Ge2SiN4 in R3m was studied in r²SCAN, where its lattice parameter along the a axis equals 5.703 Å and its length of lattice vector c equals 13.95 Å.
Within LDA, a neutral O interstitial in CsRbHOCl in Cm (30-atom cell) is found to have a theoretical max. energy gap near EF of 2.561 eV and a theoretical energy gap between occupied and unoccupied states of 2.561 eV.
A neutral vacancy on the tantalum sublattice in W2NbTaS8 in P-6m2 (periodic cell with 48 atoms) was studied in HSE06+D3(BJ), where its near-Fermi-level density of states (DOS, window half-width ≈ 0.4 eV) equals 0.271 states/eV per atom.
Within HSE, a neutral H vacancy (site 1 of 3) in KH3O2 in P21/c (24-atom cell) is found to have a theoretical max. energy gap near EF of 3.313 eV, a theoretical energy gap between occupied and unoccupied states of 3.313 eV, a cell spin magnetic moment of 1 μ_B and a max. atomic spin moment ms of 0.290 μ_B.
Cobalt on the tantalum site in baddeleyite-type TaNO (on 1 of 8 sublattice sites) was studied in r²SCAN, where its substitution energy E_sub equals 8.27 eV.
Within PBEsol+DMFT, a (0001)-oriented surface of NiPt3Co2 in P-3m1 (thickness t = 12.9 Å) is found to have a largest persistent d-electron local moment in the paramagnet of 1.707 μ_B and a max. instantaneous d moment of 1.955 μ_B.
Iron on the tin site in stannite SnHgCu2Se4 (on 1 of 4 sublattice sites) was studied in r2SCAN+rVV10, where its cell spin magnetic moment equals 4 μ_B and its max. atomic spin moment ms equals 3.563 μ_B.
A neutral vacancy on the magnesium sublattice (site 2 of 4) in Zn4YMg8 in C2/m (periodic cell with 52 atoms) was studied in HSE, where its near-Fermi-level density of states (DOS, window half-width ≈ 0.4 eV) equals 0.295 states/eV per atom.
Within r²SCAN, Sc4SbS4 in C2/m is found to have an average distance from S to its 4 nearest neighbors of 2.611 Å.
Within MACE-MPA-0 (machine-learned potential), antimony on the bismuth site in BiCuCa in P6_3mc (on 1 of 8 sublattice sites) is found to have a substitution energy E_sub of -0.57 eV.
Within PET-OMat-S (machine-learned potential), CoBaTe2O8 in C2/m is found to have a B0 of 33 GPa.
BiIrS in Pca2_1 was studied in GGA-PBEsol, where its B0 equals 147 GPa.
Within r2SCAN+SOC, arsenic on the phosphorus site (next to 4 Nb, 4 P and 1 Ta) in NbTaSi2P2 in P4mm (on 1 of 16 sublattice sites) is found to have a substitution energy E_sub of 0.33 eV.
Within GGA-PBEsol, a neutral vacancy on the europium sublattice in EuLiPSe4 in Ama2 (periodic cell with 28 atoms) is found to have an average displacement of first-nearest-neighbor atoms away from the defect site of 0.008 Å and a greatest distance moved by any host atom of 0.569 Å.
Within GGA-PBEsol, a (010) film of AlNiCa (film thickness ~8 Å, plane indexed on the ordered lattice) is found to have a vacuum work function of 3.10 eV.
Within LDA, a (11-20)-oriented surface of ZrYP2 in R-3m (thickness t = 13.3 Å) is found to have a vacuum work function of 3.90 eV.
Within HSE, Mg2Ba2P2O in I4/mmm is found to have a theoretical energy gap of 1.06 eV.
A (010)-oriented surface of Pd5Fe in Cmmm (thickness t = 22.9 Å) was studied in HSE (remark: doubtful: it includes the strain energy of another functional's geometry), where its surface energy σ equals 1.42 J m⁻².
Tin on the silicon site in Au3BaSi in P2_1/m (on 1 of 6 sublattice sites) was studied in PET-OMAD-S (machine-learned potential), where its substitution energy E_sub equals 0.33 eV.
Within GGA-PBEsol, a (11-20)-oriented surface of NiPt2Co3Si3 in P3m1 (thickness t = 5.7 Å) is found to have an average nearest-neighbor distance of 2.278 Å, a separation of the film's two opposite outermost atomic planes of 3.956 Å and a separation of the closest pair of atoms of 2.209 Å.
Within vdW-DF-cx, HfIn7Bi8 in C2 (close pair) (remark: doubtful: it includes the strain energy of another functional's geometry) is found to have a pair interaction energy (negative = attractive) of -0.366 eV.
A (100)-oriented surface of InRh2Hf2 in P4/mbm (thickness t = 11.3 Å) was studied in r²SCAN, where its surface energy σ equals 1.82 J m⁻².
A (010)-oriented surface of CdAg2SiS3Te in Cm (thickness t = 3.9 Å) was studied in GGA-PBEsol, where its ionization potential (IP) equals 5.48 eV.
Within HISS, a (010)-oriented surface of GaCrAg2F8 in Cmmm (thickness t = 7.6 Å) is found to have an ionization potential (IP) of 9.04 eV.